{"compound": "ordered Ta₀.₅Nb₀.₅As₀.₅P₀.₅", "space_group": "Imm2, #44", "system": "neutral As vacancy, 36-atom supercell, elemental reference states", "method": "PET-OMAD-S (machine-learned potential)", "defect formation enthalpy ΔHf [eV]": 3.8}
{"compound": "niobium indium carbide MAX phase", "space_group": "P6₃/mmc, #194", "system": "neutral C on the In site, 32-atom supercell, elemental reference states", "method": "PET-MAD-S 1.6 (machine-learned potential)", "defect formation enthalpy ΔHf [eV]": 3.4}
{"compound": "Ga4Se3S", "space_group": "P3m1", "system": "neutral S-on-Se antisite (site 2 of 3), under +2% of biaxial strain in the (0001) plane, 32-atom cell, from the pure elements", "method": "MACE-MPA-0+D3(BJ) (machine-learned potential)", "defect formation enthalpy ΔHf [eV]": -0.2}
{"compound": "TaMoS₃Se", "space_group": "P3m1, #156", "system": "neutral S on the Ta site, 24-atom supercell, elemental reference states", "method": "PET-OMat-S (machine-learned potential)", "remark": "doubtful: it includes the strain energy of another functional's geometry", "defect formation enthalpy ΔHf [eV]": 4.8}
{"compound": "Li₂MgMn₃O₈", "space_group": "R3̄m, #166", "system": "neutral F interstitial defect, 28-atom supercell, elemental reference states", "method": "DFT-PBE", "defect formation enthalpy ΔHf [eV]": 0.5}
{"compound": "ordered Si₀.₅Ge₂.₅N₄", "space_group": "Pm, #6", "system": "neutral N vacancy (site 6 of 8), 28-atom supercell, elemental reference states", "method": "DFT-PBEsol", "remark": "doubtful", "defect formation enthalpy ΔHf [eV]": 3.0}
{"compound": "GaAl5Sb6", "space_group": "P3m1", "system": "neutral Sb interstitial, 36-atom cell, from the pure elements", "method": "PBE+D3", "remark": "doubtful: it includes the strain energy of another functional's geometry", "defect formation enthalpy ΔHf [eV]": 3.3}
{"compound": "Au2Ag", "space_group": "Immm", "system": "neutral Ag interstitial, 27-atom cell, Ag-rich", "method": "DFT-PBE", "remark": "doubtful: it includes the strain energy of another functional's geometry", "defect formation enthalpy ΔHf [eV]": 7.6}